Computed values

amorphous InGaZnO4, O atom (bonded to 1 In, 2 Ga and 1 Zn; to 2 Ga and 1 Zn without the defect; 3.39 Å from the defect) at interstitial H (charge +1; as a hydroxyl; nearest metals Ga at 2.3 Å, Ga at 2.4 Å, Zn at 2.6 Å, Zn at 2.6 Å and Ga at 2.9 Å) by HSE06 on r2SCAN geometries (remark: such values missed their lab check; a learned potential made the glass) -> oxygen-17 quadrupolar coupling C_Q 2.99 MHz